Calculated properties

clean Ru(0001) surface, band of the symmetric Ru-Ti stretch of Ti bonded to two Cl and four Ru (mixed with the symmetric Ti-Cl stretch of Cl bonded to Ru and Ti; one mode per cell) at the reacting site after the step TiCl3* → TiCl2* + Cl* (earlier: TiCl4 dissociates at its bond to Cl), 1.0 nm² cell / PBEsol (remark: the product may have lower forms) / mean length of the bonds involved in the stretch: 2.424 angstrom
HfO2/SiO2 on Si(001), O atom (bonded to 4 Hf at 2.10 to 2.50 Å; 5.2 Å from the defect's centre; 3.1 Å into the amorphous HfO2 from the SiO2/HfO2 interface nearest the channel's upper face) at an O vacancy (charge 0; 4.5 Å into the amorphous HfO2 from the SiO2/HfO2 interface nearest the channel's upper face) in a stack / HSE06 ΔSCF (remark: atoms' shifts narrowly missed their lab check; one small model of the interface) / O 1s BE shift vs. the same atom without the defect: 0.04 eV
the gas-phase protolysis AlH(CH3)2 + (CH3)3CNH2 → AlH((CH3)3CNH)(CH3) + CH4 / transition-state theory with Eckart tunneling on r2SCAN-D4//ωB97X-D3(BJ) (remark: the same calculation in ωB97M-V missed its lab check on rates) / log10(k_∞/cm³ molecule⁻¹ s⁻¹) at 100 °C: -14.9 / log10(k_∞/cm³ molecule⁻¹ s⁻¹) at 200 °C: -15.0 / log10(k_∞/cm³ molecule⁻¹ s⁻¹) at 300 °C: -15.0 / log10(k_∞/cm³ molecule⁻¹ s⁻¹) at 400 °C: -15.0
clean β-Ga₂O₃(010), ordered monolayer of the sulfonic acid C6H6O3S (R-SO3H → RSO3* + H*, R = phenyl, H* on a surface anion), 2.91 molecules per nm², 2 per cell / rev-vdW-DF2 (remark: this kind of calculation missed its lab check; such changes were mostly too negative) / ΔΦ (vacuum level shift, no band bending): -0.85 eV
cubic Ge (germanium) in Fd3̄m, Pb on Ge's site at the 30° Shockley partial, Burgers vector 1/6⟨112⟩, line along ⟨110⟩, glide plane (111), core structure: glide set, with its core atoms paired along the line, one defect per 16.1 Å of line / r²SCAN (remark: this method missed its lab check in Si) / E_b to the dislocation (E_b > 0 attractive), E_F − E_VBM = 0.09 eV: 0.34 eV / E_b to the dislocation (E_b > 0 attractive), E_F − E_VBM = 0.23 eV: 0.34 eV
CH₃OH* → CH₃O* + H* on Al/Ru-terminated RuAl(110) / r2SCAN+rVV10//rev-vdW-DF2 (remark: the same calculation in rev-vdW-DF2 missed its lab check; the slab's lower magnetic state isn't used) / activation energy from the adsorbed reactant: 0.60 eV / apparent activation energy relative to the gas-phase reactant: -0.22 eV
zinc-blende gallium phosphide in F4̄3m, H in an interstitial position next to P-site Te (Hᵢ–Te_P), charge 0, atom: P with 4 Ga at 2.34 to 2.36 Å, 2.9 Å from the defect / HSE06 ΔSCF on r2SCAN geometries (remark: such values missed their lab check, which had only other elements; one k-point can split like atoms by about 0.3 eV) / binding-energy shift of the P 2p photoemission peak from its position in the defect-free material: -0.18 eV
MFM capacitor at V = 0 (film: Pca21 ZrO₂ (001), both electrodes: W (110)), 8 cation planes thick, bcc W strained to fit the film, abrupt single-domain model, polarization counted from cubic fluorite, with 1/2 O added and 1/2 H added for each outermost cation at its top interface, polarized away from the top interface / RPBE on r2SCAN+rVV10 geometries (remark: not checked against measurements) / top-interface n-type SBH change from its stoichiometric value: -0.16 eV
amorphous In-Ga oxide (In:Ga = 1:5), O atom (bonded to 1 In and 2 Ga at 1.79 to 2.34 Å), defect-free, quenched sample 8 / r²SCAN (remark: such values missed their lab check; a learned potential made the glass) / oxygen-17 quadrupolar coupling C_Q: 5.32 MHz / η (EFG): 0.60
fluorinated m-HfO₂(1̄11) with 18.3 F/nm², ligand transfer F* + CH3COOH → CH3COO* + HF, which hands CH3COO to a top Hf atom (originally bonded to 5 F and 3 O), 1.31 nm² cell / r2SCAN+rVV10 (remark: not checked against measurements; other bonds change too; the starting site has a lower form; the surface is metastable, as it has a lower form) / reaction energy before product desorption, relative to the separated reactants: -0.67 eV
4H-silicon carbide, Si-site Mg next to Si-site B (Mg_Si–B_Si), 4H polytype, charge -1, C1 symmetry, local vibrational mode: the highest of 3, mostly of atoms other than the defect's B, in a phonon gap / PBEsol at r2SCAN's lattice (remark: its lab check passed, but had no case like this; the ground state's spin is unsure) / harmonic vibrational wavenumber: 711 cm^-1
cleavage of Si₃H₈* into SiH₃SiH₂SiH₂* and H* on the (111) face of Ni/Si-terminated NiSi predosed with 1.9 Me-amd per square nanometre, 1.54 nm² cell, Me-amd: N,N'-dimethylacetamidinate / optB88-vdW//rev-vdW-DF2 (remark: the same calculation in rev-vdW-DF2 missed its lab check on clean surfaces' barriers; the layer rearranges into a higher form than its reference, and a lower one may exist; the search may have missed a lower arrangement of the layer; the saddle is mainly another motion than the bond's breaking; a reactant or product has no intact minimum; the clean surface's cell may differ in width; it binds differently on the clean surface) / E_TS(covered) − E_TS(clean), both relative to the gas phase: 0.21 eV
reaction Ir(EtCp)(cod)* → Ir(cyclo[CCH2CH2CHCHCH2CH2CH])(EtCp)* + H* on Ir(211) precovered with 7.7 NH per nm², 1.82 nm² cell, cod: 1,5-cyclooctadiene / harmonic transition-state theory on r2SCAN+rVV10//rev-vdW-DF2 (remark: the same calculation in rev-vdW-DF2 missed its lab check on clean surfaces' barriers; an adsorbed state may be short-lived; may be too fast, as any rise to the separated fragments isn't counted) / 200 °C forward rate constant, log10(k/s⁻¹): 5.3 / 300 °C forward rate constant, log10(k/s⁻¹): 6.6 / 400 °C forward rate constant, log10(k/s⁻¹): 7.6
wurtzite AlN in P63mc, Ca on Al's site next to a vacancy of N, charge +2, atom: N with 3 Al at 1.83 to 1.84 Å and 1 Ca at 2.21 Å, 2.2 Å from the defect / HSE06 ΔSCF on r2SCAN geometries (remark: such values missed their lab check) / binding-energy shift of the N 1s photoemission peak from its position in the defect-free material: -0.23 eV
alpha-quartz SiO2 in P3221, Hf on Si's site next to Hf on Si's site, charge +1, spin 1/2, about C1 symmetry, nucleus: Si with 4 O at 1.61 Å, 4.22 Å from the atom with the most spin / HSE06 (remark: the isotropic part lacks core polarization) / ²⁹Si Fermi contact term: -0.67 MHz / ²⁹Si anisotropic HFCC A_aniso (A∥ = A_iso + 2A_aniso): -0.25 MHz
cubic Al₃GaP₄ in P4̄3m, Al-site Ir (Ir_Al), an ordered alloy, in the growth that favours it most, with chemical potentials relative to the elements of -1.21 eV for Ir and -0.86 eV for Al / r2SCAN with HSE06 band edges (remark: not checked against measurements) / ΔE_f(q = +2) with the Fermi energy at the VBM: 1.55 eV / ΔE_f(q = +1) with the Fermi energy at the VBM: 1.98 eV / ΔE_f(q = 0) with the Fermi energy at the VBM: 3.00 eV / ΔE_f(q = -1) with the Fermi energy at the VBM: 4.56 eV / ΔE_f(q = -2) with the Fermi energy at the VBM: 6.84 eV / energy of defect formation with the Fermi level at the gap centre: 3.00 eV
O-doped SiGe (F-43m, 7.3×10²⁰ cm⁻³, 3.12% of Ge sites substituted), ordered alloy, periodic array of neutral dopants, at the undoped r2SCAN lattice, site symmetry mm2, no spin-orbit coupling / TASK on r2SCAN geometries (remark: not checked against measurements; one dopant per cell can't show mixed charge states) / number of free carriers per dopant atom in the host bands: 0.00
O_i near the a-ZrO₂/a-Al₂O₃ interface, 0.2 Å into the amorphous Al2O3 from interface 2, bonded to 1 Al + 1 O + 2 Zr at charge 0, bonded to 2 Al + 1 Zr at charge -2 / HSE06 (remark: one site in one model; the defect moves or rebonds away from this site; its depth differs with its charge) / net spin polarization N↑ − N↓ in charge state -2: 0.00 μB / length of the shortest bond formed by the O atom, with Al, charge state -2: 1.776 angstrom / IAO atomic charge of O for the defect in charge state -2: -0.88 e
MgO in Fm-3m, N on O's site next to Ti on Mg's site, charge 0, spin 1/2, about C4v symmetry, nucleus: O with 5 Mg at 2.12 to 2.14 Å and 1 Ti at 2.20 Å, 2.2 Å from the atom with the most spin / HSE06 / isotropic hyperfine interaction with the oxygen-17 nucleus: 0.10 MHz / A_dip(¹⁷O) (A∥ = A_iso + 2A_dip): -0.47 MHz / oxygen-17 quadrupole coupling constant (QCC): -0.18 MHz / quadrupole asymmetry parameter: 0.00 / atomic spin population (Voronoi partitioning): -0.001 electrons / local p-channel spin population (PAW-sphere projection): -0.004 electrons
low-density non-crystalline InGaZnO₄ (mass density 4.75 g/cm³), Zn atom (bonded to 4 O; 2.75 Å from the defect) at interstitial H (charge -1; as a hydroxyl; nearest metals In at 2.5 Å, Zn at 2.7 Å, Zn at 2.7 Å, In at 3.6 Å and Ga at 3.6 Å) / r²SCAN (remark: such values missed their lab check; a learned potential made the glass; metals trap two of the electrons, and in HSE06 such forms are almost never as stable as charge +1) / ⁶⁷Zn quadrupole coupling constant (C_Q): 35.3 MHz / η (EFG): 0.75
zinc-blende gallium antimonide in F4̄3m, Ga-site Mn (Mn_Ga), charge -1, 5 unpaired electrons, no free-carrier scattering, 1e20 defects/cm³ / r2SCAN + T-matrix and Boltzmann transport (remark: this method missed its lab check on dopants that give free carriers; the defect's scattering is probably a little low; leaves out scattering by the defect's spin or reorientation) / mean phonon relaxation rate due to defect scattering at 0.5 THz: 0.082 ns⁻¹ / mean phonon relaxation rate due to defect scattering at 1 THz: 2.4 ns⁻¹ / mean phonon relaxation rate due to defect scattering at 1.5 THz: 35 ns⁻¹ / mean phonon relaxation rate due to defect scattering at 2 THz: 29 ns⁻¹ / mean phonon relaxation rate due to defect scattering at 3 THz: 2.8 ns⁻¹
second intermediate of the Si(OH)F₂–OSiH₃ cluster (modelling SiO₂) during acid hydrolysis of its Si–O bond with H₃O⁺ in water, 1 further explicit water, etchant at 1 mol/L, associative path; at this point: adduct / B3LYP-D4/C-PCM / Si-O bond distance (bond to the leaving group): 1.873 angstrom
gaseous Ni(NMe2)2, name: bis(dimethylamido)nickel / binary-encounter-Bethe (BEB) theory on G0W0 levels//ωB97X-D3(BJ) (remark: not checked against measurements; a ground state's spin is unsure) / Maxwellian electron-impact ionization rate coefficient at T_e = 2 eV: 9.7e-16 m³/s / Maxwellian electron-impact ionization rate coefficient at T_e = 3 eV: 5.8e-15 m³/s / Maxwellian electron-impact ionization rate coefficient at T_e = 5 eV: 3.2e-14 m³/s / Maxwellian electron-impact ionization rate coefficient at T_e = 10 eV: 1.5e-13 m³/s
Si(CH₃)₂(OH)-OSi(OH)₃ (cluster model of a low-k organosilicate) undergoing aqueous Si-O bond cleavage by HO₂⁻ that retains its O-O bond, 3 further explicit waters, etchant at 1 mol/L, associative path / r2SCAN-D4/SMD//B3LYP-D4 (remark: this method missed its lab check) / ΔG‡(25 °C, largest rise from reactants or any earlier minimum): 70.2 kJ mol⁻¹ / log10 of the per-bond transition state theory rate in s⁻¹ at 25 °C in 1 M etchant: 0.5
cubic NiSi₂ (nickel disilicide) in Fm3̄m, Inᵢ diffusion / r²SCAN / Bader charge of In in the lowest-energy configuration: 0.59 e / m_In, lowest-energy state: 0 μB / defect relaxation volume in the ground state: 27.9 Å^3 / closest In-Ni contact in the lowest-energy structure: 2.52 angstrom / closest In-Si contact in the lowest-energy structure: 2.73 angstrom
one Pd atom adsorbed on two epitaxial Pd monolayers constrained to the in-plane lattice of their Mo(110) substrate / transition-state theory on PBEsol with r2SCAN+rVV10's prefactor (remark: not checked against measurements; the adatom is partly embedded, or the surface buckles under it; probably depends on the cell's size; the added element's arrangement is assumed; the prefactor is assumed, and may be tenfold off) / rate constant k_ex(25 °C) per path for exchange with a surface atom: 7.2e-06 s⁻¹ / rate constant k_ex(100 °C) per path for exchange with a surface atom: 0.025 s⁻¹ / rate constant k_ex(250 °C) per path for exchange with a surface atom: 270 s⁻¹ / rate constant k_ex(400 °C) per path for exchange with a surface atom: 46000 s⁻¹
hexagonal lanthanum oxide, La-site Zr next to O-site F (Zr_La–F_O), charge +1, spin 1/2, on the O site with 6 La at a mean 2.73 Å, about C1 symmetry, nucleus: La with 7 O at 2.34 to 2.78 Å, 6.39 Å from the atom with the most spin / r2SCAN on HSE06 geometries (remark: hardly checked against measurements for such a metal; the isotropic part lacks core polarization) / A_iso(¹³⁹La): 12.6 MHz / axial component T of the ¹³⁹La A-tensor (A∥ = a_iso + 2T): -0.28 MHz
anatase TiO₂(001) bearing 4.7 terminal OH per nm², band of the O-H stretch of weakly hydrogen-bonded OH bonded to Ti (2 modes per cell), 1.3 nm² cell / rev-vdW-DF2 (remark: not checked against measurements; the real surface's full reconstruction is left out) / IR intensity per cell from the dynamic dipole normal to the surface: 13 km/mol
gaseous Ta(NtBu)(NEtMe)3, name: (tert-butylimido)tris(ethylmethylamido)tantalum (TBTEMT) / binary-encounter-Bethe (BEB) theory on G0W0 levels//ωB97X-D3(BJ) (remark: not checked against measurements) / maximum total EI cross section: 55.8 Å² / electron energy at which the ionization cross section peaks: 72 eV
amorphous multicomponent oxide with In, Ga and Zn cations in a mole ratio of 1:4:1, O atom (bonded to 2 Ga and 1 Zn; 3.97 Å from the defect) at an O vacancy (charge 0; the missing O was bonded to 3 Ga; nearest metals Ga at 1.4 Å, Ga at 1.7 Å, Ga at 2.4 Å, Ga at 3.5 Å and In at 3.6 Å) / HSE06 on r2SCAN geometries (remark: such values missed their lab check; a learned potential made the glass) / oxygen-17 quadrupolar coupling C_Q: 5.71 MHz
Si:V (Fd-3m, [V] = 3.9×10²⁰ cm⁻³, 0.781% of Si sites), periodic array of neutral dopants, at the undoped r2SCAN lattice, no spin-orbit coupling / LAK on r2SCAN geometries (remark: not checked against measurements; its carriers are neither clearly free nor bound) / M_tot per dopant: 2.85 μB / V local moment: 2.13 μB / magnetic moment on the ligands of V: -0.06 μB
oxygen vacancy (V_O) close to the interface between amorphous HfO₂ and amorphous Al₂O₃, 5.0 Å into the amorphous Al2O3 from interface 1 / HSE06 (remark: one site in one model; a metastable level; includes a wider rearrangement of the stack; an unsure charge correction; this method missed its lab check) / thermodynamic charge-state transition energy (+1/0) measured from the valence band top of amorphous HfO₂: 3.24 eV